LaCuOS (P4/nmm), (100) surface, 8.0 Å film
functional: GGA-PBE
surface energy: 0.67 J/m2

cubic SbNa3 (Fm-3m), (1 1 0) facet, 8.0 Å thick film
functional: AM05
remark: doubtful: it includes the strain energy of another functional's geometry
surface energy: 0.46 J/m2

rocksalt cadmium sulfide, (1 1 0) facet, 13.4 Å thick film
functional: DFT-LDA
remark: doubtful: it includes the strain energy of another functional's geometry
surface energy: 0.84 J/m2

orthorhombic ordered Cs0.5Rb0.5O (Imm2), (1 0 0) facet, 4.2 Å thick film
functional: GGA-PBEsol
surface energy: 0.32 J/m2

chalcopyrite magnesium silicon nitride, (1 1 0) facet, 9.8 Å thick film
functional: r²SCAN
remark: doubtful: it includes the strain energy of another functional's geometry
surface energy: 2.28 J/m2

MgSiO3 (C2/m), (001) surface, 22.1 Å film
functional: SevenNet-0 (machine-learned potential)
surface energy: 1.43 J/m2

Cd2SSe (P3m1), (11-20) surface, 6.4 Å film
functional: PBE+D3(BJ)
remark: doubtful: it includes the strain energy of another functional's geometry
surface energy: 0.46 J/m2

rhombohedral ordered InP0.5Sb0.5 (R-3m), (11-20) facet, 6.0 Å thick film
functional: GGA-PBE
surface energy: 0.48 J/m2

θ-alumina, (0 0 1) facet, 10.9 Å thick film
functional: PET-OMat-S (machine-learned potential)
surface energy: 1.45 J/m2
measured: Al2O3 (phase not stated): mean surface energy = 0.905 J/m² (face)

marcasite-type RuSb2 (Pnnm), (010) surface, 10.0 Å film
functional: GGA-PBE
remark: doubtful: it includes the strain energy of another functional's geometry
surface energy: 1.17 J/m2

Ta4N5 (I4/m), (001) surface, 6.4 Å film
functional: PET-OMat-S (machine-learned potential)
surface energy: 1.15 J/m2

orthorhombic IrMoO5 (Amm2), (0 1 0) facet, 7.9 Å thick film
functional: PET-MAD-S 1.6 (machine-learned potential)
surface energy: 0.68 J/m2

α-cobalt (P63/mmc), (0001) facet, 7.9 Å thick film
functional: GGA-PBEsol
surface energy: 2.51 J/m2
measured: Co (β (HCP), P63/mmc): mean surface energy = 2.1 J/m²

orthorhombic AgAu2 (Immm), (0 1 0) facet, 10.2 Å thick film
functional: EAM (force field)
surface energy: 1.03 J/m2

Fe (Fm-3m), (111) surface, 3.9 Å film
functional: DFT-LDA
remark: doubtful: it includes the strain energy of another functional's geometry
surface energy: 3.07 J/m2
measured: Fe (Im-3m): mean surface energy = 2.1 J/m² (generally measured just below the melting point)

trigonal ordered Sc0.5Ga0.5N (P3m1), (11-20) facet, 6.7 Å thick film
functional: PET-OMat-S (machine-learned potential)
surface energy: 1.32 J/m2